Computed values

Within r²SCAN+rVV10, CoAu5 (P4/mmm) (ε_biax = +0.75% in the (001) plane) is found to have a computed band gap of 0.00 eV.